compound & symmetry & case & method & plasma energy of the free electrons [eV] \\
\hline
CaPd2Al3 & P6/mmm, hexagonal & wavelength: 633, thickness: 10 & PBE, from the optical spectrum & 5.51 \\
Pd2Al & Pnma, orthorhombic & - & r²SCAN, from the optical spectrum & 5.00 \\
Ti2Se2S & Immm, orthorhombic & wavelength: 633, thickness: 200 & PBEsol, from the optical spectrum & 3.99 \\
KTl2 & Fd-3m, cubic & - & r²SCAN, from the optical spectrum & 5.63 \\